DFT results

[r²SCAN on HSE06 geometries] wurtzite AlN in P63mc, C on N's site next to Mg on Al's site, charge -1, spin 1/2, about C3v symmetry, nucleus: N with 3 Al at 1.84 to 1.86 Å and 1 Mg at 2.01 Å, 3.34 Å from the atom with the most spin, mean of 3 alike (remark: in a test radical the isotropic part was over 25% off the all-electron value): isotropic ¹⁴N hyperfine coupling a = 3.59 MHz, axial ¹⁴N hyperfine coupling b (A∥ = a + 2b) = 1.41 MHz